Calculated properties

Formula; Symmetry; Functional; E_form [eV/atom]
RbI2 (rubidium iodide); I4/mmm, No. 139; WC; -1.2
Ge4S7Te; Pm, No. 6; HSE06+D3(BJ); -0.3